Calculated properties

[HSE] HgAg₂SiOTe₃ [Cm]: mean distance between the O site and its first-shell neighbors = 1.579 Å
[rVV10] AgH₄C₂N₃O₂ [P2₁/c]: mean distance between the O site and its first-shell neighbors = 1.270 Å
[r²SCAN] LiSeAsO [Cm]: mean distance between the O site and its first-shell neighbors = 1.704 Å
[r2SCAN+D3(BJ)] Ga₂In₂Te₃O₃ [Cm]: mean distance between the O site and its first-shell neighbors = 1.944 Å
[HSE06+D3] P₂TeO₈ [C2/m]: mean distance between the O site and its first-shell neighbors = 1.525 Å
[rVV10] C2H4N2NiO4 [P21/c] (remark: not the ground state): mean distance between the O site and its first-shell neighbors = 1.305 Å
[r²SCAN] Y5O7 [C2/m]: mean distance between the O site and its first-shell neighbors = 2.345 Å
[r2SCAN+D3(BJ)] NbO3 [P21/m]: mean distance between the O site and its first-shell neighbors = 2.127 Å